{"formula": "O interstitial in a TiN(001)-electroded amorphous SiO2 stack with 1.7 extra O atoms per nm² of area", "case": "2.0 Å from the outermost electrode layer at interface 1, areal density 8.6×10¹³ cm⁻²", "xc": "DFT (PBEsol)", "remark": "one site in one model; not checked against measurements", "E_f at the electrode's EF (O2 molecule reference) [eV]": -3.72}
{"formula": "gaseous LaCp2", "case": "name: bis(cyclopentadienyl)lanthanum", "xc": "ωB97M-V//ωB97X-D3(BJ)", "ΔE_relax (cation, neutral geometry → cation geometry) [eV]": -0.02}
{"formula": "Si(001)-(2×1):H surface, apart from the reacting sites", "case": "reaction SiCl4(g) → SiCl3* + Cl* (dissociative adsorption) at the two atoms of one dimer (bare Si and bare Si), cell cross-section 2.36 nm² parallel to the surface", "xc": "rev-vdW-DF2//r2SCAN+rVV10", "remark": "r2SCAN+rVV10 missed its lab check on barriers", "activation energy from the adsorbed state [eV]": 0.31, "transition-state energy relative to the separated reactants [eV]": -0.07, "activation energy for the back reaction [eV]": 2.40, "overall activation energy, largest rise from any state to a later one [eV]": 0.31}
{"formula": "Rh(111) (clean surface)", "case": "C atom (bonded to 3 H and Al) of intact adsorbed AlMe2Cl, at a coverage of 1.01/nm²", "xc": "r2SCAN ΔSCF on r2SCAN+rVV10 geometries", "remark": "its lab check passed, but had no case like this; partly dissociated, with a bond stretched by over 18%; at best metastable, as a reacted form is lower", "binding energy of the C 1s photoemission line (zero at the Fermi level, calibrated using one measured line) [eV]": 282.99}
{"formula": "gas-phase dissociative ionization e⁻ + Si(OMe)(OEt) → Si(OEt) + OCH3⁺ (rearranged) + 2 e⁻", "xc": "B2GP-PLYP-D3(BJ)//ωB97X-D3(BJ)", "remark": "not checked against measurements", "thermodynamic threshold energy at 0 K [eV]": 11.92}
{"formula": "non-crystalline In–Ga–Zn oxide with [In]:[Ga]:[Zn] = 2:1:3", "case": "O atom (bonded to 2 In and 2 Ga at 1.99 to 2.33 Å), non-defective cell, melt-quench realization 1", "xc": "r2SCAN meta-GGA", "remark": "such values missed their lab check; a learned potential made the glass", "¹⁷O NMR quadrupolar coupling parameter C_Q [MHz]": 1.37, "asymmetry parameter η of the electric field gradient tensor": 0.74}
{"formula": "aqueous cleavage of the Si-O bond of Si(C2H5)(OH)2-OSiH3 (a cluster model of a low-k film or a silane's monolayer) by water (helped by H3PO4)", "case": "3 additional explicit water molecules, 1 M etchant, associative mechanism", "xc": "ωB97M-V/C-PCM//B3LYP-D4", "remark": "this method missed its lab check", "activation free energy at 25 °C (largest rise from the reactants or any earlier minimum) [kJ mol⁻¹]": 108.5, "common logarithm of the transition-state theory (TST) rate per bond per second in 1 molar etchant at 25 °C": -6.2}
{"formula": "C2H5(ads) → CH3(ads) + CH2(ads) on mixed-terminated (N/Ti) TiN(100)", "xc": "harmonic transition-state theory on r2SCAN+rVV10//rev-vdW-DF2", "remark": "the same calculation in rev-vdW-DF2 missed its lab check on barriers", "log₁₀ of the forward rate constant kf (s⁻¹) at 200 °C": -15.0, "log₁₀ of the forward rate constant kf (s⁻¹) at 300 °C": -10.2, "log₁₀ of the forward rate constant kf (s⁻¹) at 400 °C": -6.9, "log10 of the reverse rate coefficient in s⁻¹ per surface site at 300 °C, for unit coverages of the reacting species": -0.4}
{"formula": "(101)-oriented alpha-cristobalite SiO2 with a silanol number of 4.9 OH/nm2 (all single silanols)", "case": "reaction O-H* + Si2H6 → O-SiH2(SiH3)* + H2 (first ligand exchange), calculated in a cell of 1.63 square nanometers", "xc": "r2SCAN+rVV10", "zero-point energy correction to the activation barrier from the adsorbed state [eV]": -0.09, "ΔZPE‡ relative to the separated reactants [eV]": -0.06, "ΔZPE of adsorption prior to reaction [eV]": 0.03, "ΔZPE (separated reactants → separated products) [eV]": -0.15}
{"formula": "monoclinic Hf0.5Zr0.5O2, space group P21/c, with Al on 9.38% and P on 9.38% of cation sites", "case": "fully relaxed, single Hf13Zr13Al3P3O64 SQS", "xc": "HSE06 on r2SCAN+rVV10 geometries", "remark": "not checked against measurements", "calculated bandgap energy (counting any defect levels) [eV]": 5.2}
{"formula": "gas-phase MnCl(CO)2 fragmenting into Mn(CO)2 and atomic chlorine", "xc": "B2GP-PLYP-D3(BJ)//ωB97X-D3(BJ)", "remark": "not checked against measurements; spin-contaminated", "0 K bond dissociation energy [eV]": 3.86}
{"formula": "aqueous conversion of [Zn(C6H5O7)(OH)(H2O)]²⁻ (distorted trigonal bipyramidal, singlet, ligand bound by 1 alcohol OH and 2 carboxyl O, protonated at coordinated alcohol O) to [Zn(C6H5O7)(OH)]²⁻ (tetrahedral, singlet, ligand bound by 1 alcohol OH and 2 carboxyl O, protonated at coordinated alcohol O)", "case": "balanced by liquid water; ligand, in any protonation state: citrate", "xc": "r2SCAN-D4/SMD//B3LYP-D4 with no outer waters", "remark": "not checked against measurements", "ΔG° at 25 °C [kJ mol⁻¹]": 0.3}
{"formula": "gas-phase ion-pair formation e⁻ + InMe2(AsH3) → InMe(AsH3)⁺ + CH3⁻ + e⁻", "xc": "r2SCAN-D4//ωB97X-D3(BJ)", "remark": "not checked against measurements", "thermodynamic threshold energy at 0 K [eV]": 8.01}
{"formula": "a-InGaZnO4 (cooling rate 3 K/ps)", "case": "O atom (bonded to 1 In and 2 Ga; 1.84 Å from the defect) at interstitial H (charge +1; as a hydroxyl; nearest metals Ga at 2.3 Å, Ga at 2.4 Å, In at 2.6 Å, Ga at 3.0 Å and Ga at 3.0 Å)", "xc": "LAK on r2SCAN geometries", "remark": "such values missed their lab check; a learned potential made the glass", "¹⁷O NMR quadrupolar coupling parameter C_Q [MHz]": 4.76}
{"formula": "gas-phase reaction AlCl2(OtBu) → AlCl2(OH) + Me2C=CH2", "xc": "ωB97M(2)//PBE0-D3(BJ)", "remark": "not checked against measurements", "ΔH(298 K) of reaction [kJ mol⁻¹]": 63.6}
{"formula": "zb-GaN:Zn,Zr with Zn on 4.17% and Zr on 4.17% of cation sites", "case": "fully relaxed, single Ga44Zn2Zr2N48 SQS", "xc": "DFT-LDA", "remark": "not checked against measurements", "E − Ewz [meV per formula unit]": 22.0}
{"formula": "Ru at the coincidence interface of Mo(110) with TiN(001)", "case": "one solute atom per 0.84 nm², matched at 12:10 surface cells, rotated by 26.2°, TiN strained by -1.9% and -4.1%", "xc": "DFT (PBEsol)", "remark": "the same calculation in r2SCAN missed its lab check; an idealized interface, with no sites tried inside the TiN; the fracture surfaces are metastable", "Rice-Wang ΔW_sep per solute, solute retained on the cleaved TiN surface (< 0 embrittling) [eV]": 3.70}
{"formula": "the reaction SiFI* → SiF* + I* on Si-terminated Mo3Si(110)", "xc": "rev-vdW-DF2", "remark": "this method missed its lab check", "activation energy from the adsorbed reactant [eV]": 0.19}
{"formula": "V_O near the a-SiO2/a-InGaZnO4 interface", "case": "d = 1.3 Å from interface 1 into a-InGaZnO4, first shell 1 Ga / 2 In", "xc": "r2SCAN meta-GGA", "remark": "one site in one model; not converged with the cell's size; a lower structure may be missing; the same calculation in HSE06 missed its lab check", "spacing of the (q/q−1) and (q+1/q) charge transition levels, U_eff = ε(q/q−1) − ε(q+1/q), at q = +1 [eV]": -1.32}
{"formula": "β-Si3N4(0001) with 6.0 NH2 and 6.0 NH per nm²", "case": "Hf atom (in C13H17HfO; bonded to O and 10 C, and to N of the surface) of the adsorbed product of the step N-H* + Hf(MeCp)2Me(OMe) → N-Hf(MeCp)2(OMe)* + CH4, coverage 0.67 per nm²", "xc": "r2SCAN on r2SCAN+rVV10 geometries", "remark": "the product may have lower forms", "Bader effective charge of hafnium in the ground state [e]": 2.32, "Q_Bader of Hf (final state, incl. core-hole charge) [e]": 2.26, "gain in QTAIM electron population of the adsorbate due to the core hole (exaggerates the charge transfer)": 0.27}
{"formula": "coincidence interface of Mo(110) with Ta-terminated WC-type TaN(0001)", "case": "15:14 heterointerface supercell, azimuthal angle 0.4°, misfit strain of 1.4% and -0.7% accommodated in TaN", "xc": "RPBE", "remark": "not checked against measurements; an idealized interface", "Wcl inside Mo (interfacial Mo layer stays attached) [J/m2]": 5.28}
{"formula": "C substituting for Si at the (112)[1-10] symmetric tilt grain boundary in C11b WSi2", "case": "most stable site, one solute atom per 0.82 nm²", "xc": "r2SCAN meta-GGA", "shortest C-Si distance from the solute [Å]": 1.99, "shortest C-W distance from the solute [Å]": 2.12, "Voronoi volume of the C solute [Å^3]": 12.5}
{"formula": "W", "sg": "Im-3m", "case": "neutral lattice vacancy", "xc": "r2SCAN meta-GGA", "remark": "not checked against measurements", "formation energy [eV]": 3.6, "expt.": "W (Im-3m): vacancy formation energy = 4 eV (positron annihilation)"}
{"formula": "bare monoclinic ZrO2(-111)", "case": "C atom (bonded to 3 H and C) of intact adsorbed EtOH, coverage 0.75 per nm²", "xc": "PBEsol ΔSCF on r2SCAN+rVV10 geometries", "remark": "its lab check passed, but had no case like this", "binding energy Eb of the carbon 1s level with respect to the vacuum level of the surface without adsorbates (calibrated to one measured line) [eV]": 290.35}
{"formula": "2H-AlN", "case": "vacant Al site, charge 0, spin 3/2, about C3v symmetry, nucleus: Al with 4 N at 1.86 to 1.91 Å, 3.13 Å from the atom with the most spin, mean of 3 alike", "xc": "HSE06 hybrid DFT", "e²qQ/h of ²⁷Al [MHz]": 4.05, "ηQ": 0.67, "net unpaired spin inside the atomic Voronoi polyhedron [electrons]": -0.002, "s-orbital spin population in the atom's PAW sphere [electrons]": -0.002, "Np↑ − Np↓ in the atom's PAW sphere [electrons]": -0.003, "atomic d spin population ρd (PAW sphere) [electrons]": 0.003}
{"formula": "aqueous-phase scission of the Si-O linkage by F⁻ in the Si(CH3)2(OH)-OSiH3 cluster representing a low-κ organosilicate dielectric", "case": "3 additional explicit water molecules, 1 M etchant, associative mechanism", "xc": "ωB97M-V/SMD//B3LYP-D4", "remark": "this method missed its lab check", "reactant-complex free energy at 25 °C, referenced to the free reactants [kJ mol⁻¹]": 27.1, "ΔG_TS1 relative to the sum of the isolated reactants (Si–F bond making, T = 25 °C) [kJ mol⁻¹]": 66.9, "ΔG(separated reactants → intermediate adduct) at 25 °C [kJ mol⁻¹]": 62.4, "Gibbs energy at 25 °C of the second transition state, where the silicon–oxygen bond breaks, referenced to infinitely separated reactants [kJ mol⁻¹]": 77.4, "Gibbs energy ΔG of the post-reactive complex relative to the reactants at infinite separation (25 °C) [kJ mol⁻¹]": 39.0}
{"formula": "gaseous Ir(allyl)(CO)3⁺", "case": "doublet, cation of: (allyl)tricarbonyliridium", "xc": "ωB97X-D3(BJ)", "Hirshfeld charge of the iridium atom [e]": 0.23, "Hirshfeld fragment charge q(allyl) [e]": 0.26, "least positive net Hirshfeld charge on one coordinated CO [e]": 0.16, "maximum Hirshfeld ligand charge q_max(CO) [e]": 0.18, "Hirshfeld ρs(Ir)": 0.68, "Hirshfeld spin population on the allyl ligand": 0.09}
{"formula": "bare Cu(111) slab", "case": "reaction RuCp2 → C10H9Ru* + H* (by C-H scission; RuCp2 = bis(cyclopentadienyl)ruthenium) at a full inhibitor layer of aniline (bound by aniline → C6H6N* + ½ H2; 5.4 per nm²), less one molecule per cell,, cell footprint 1.48 nm²", "xc": "optB88-vdW//r2SCAN+rVV10", "remark": "not checked against measurements", "reaction energy to the adsorbed products, relative to the separated reactants [eV]": 2.08}
{"formula": "clean (0001) face of Al2O3 in the alpha phase", "case": "C atom (bonded to H, C and S; C-C 1.36 Å, C-S 1.71 Å) of intact adsorbed thiophene, at a coverage of 0.73/nm²", "xc": "r2SCAN+rVV10", "internuclear distance of the carbon-hydrogen bond [Å]": 1.08, "height above the topmost non-hydrogen atom of the adsorbate-free surface [Å]": 3.1}
{"formula": "NbSi2-on-NbSi2(10-12) thermal ALD (Si-terminated starting surface, NbBr5 pulse then SiH3Cl pulse)", "case": "doses: 10 Pa for 2 s then 100 Pa for 10 s, with 5 s purges", "xc": "a mean-field microkinetic model on RPBE//rev-vdW-DF2 (worse than guessing on published processes)", "remark": "this model missed its lab check; some by-products' volatility is assumed; saturation is unsure, as dense layers rebuild the surface; etching; that may be false, as this functional puts deposition too far uphill; the amount may depend on the film's assumed reach", "net Nb GPC at 200 °C [atoms/nm²]": -3.8, "net Si GPC at 200 °C [atoms/nm²]": -7.5, "net Nb GPC at 300 °C [atoms/nm²]": -5.0, "net Si GPC at 300 °C [atoms/nm²]": -10, "net Nb GPC at 400 °C [atoms/nm²]": -5.0, "net Si GPC at 400 °C [atoms/nm²]": -10}
{"formula": "amorphous HfO2 surface bearing 6.7 OH groups per nm²", "case": "reaction tBuCOOH → O2CtBu* + H* (by O-H scission; tBuCOOH = pivalic acid), cell footprint 1.19 nm²", "xc": "r2SCAN+rVV10", "remark": "an unconfirmed saddle; one patch of a glass that a learned potential made; other bonds change too", "dTS(H–O) of the bond formed in the reaction [Å]": 1.33, "dTS(O–Hf) of the bond formed in the reaction [Å]": 3.81, "dTS(O–H) of the bond cleaved in the reaction [Å]": 1.12, "lower limit of the transition-state imaginary frequency [cm^-1]": 73}
{"formula": "Ni substituting for Si at the Σ11 (113)[1-10] symmetric tilt grain boundary in fluorite NiSi2", "case": "one antisite atom per 0.72 nm²", "xc": "r2SCAN meta-GGA", "remark": "not checked against measurements", "Rice-Wang change in reversible work of separation per antisite atom (negative if embrittling), with no redistribution of the antisite atom after cleavage [eV]": 1.39, "change in the work of separation per area (antisite atom left where the cleavage finds it) [J/m²]": 0.31, "free-surface segregation energy from a substitutional site in bulk NiSi2 (negative if bound) (antisite atom left where the cleavage finds it) [eV]": 1.63}